a collision-limit estimate on ωB97M-V//PBE0-D3(BJ) run on gas-phase reaction SbMe2Et → SbMe2 + Et (remark: not checked against measurements) finished: upper bound on log10(k∞/s⁻¹) at 200 °C = -6.3, upper bound on log10(k∞/s⁻¹) at 300 °C = -1.9, upper bound on log10(k∞/s⁻¹) at 400 °C = 1.3